Calculated properties

* BiMnFeCmO6 [P2_1]: r2SCAN+U mean Bader charge (Bi) 1.97 e, mean Bader charge (Mn) 1.96 e, mean Bader charge (Fe) 1.50 e, mean Bader charge (Cm) 2.13 e, mean Bader charge (O) -1.26 e
* RhBaKO3 [C2/m]: r2SCAN meta-GGA mean Bader charge (K) 0.83 e, mean Bader charge (Ba) 1.54 e, mean Bader charge (Rh) 1.09 e, mean Bader charge (O) -1.15 e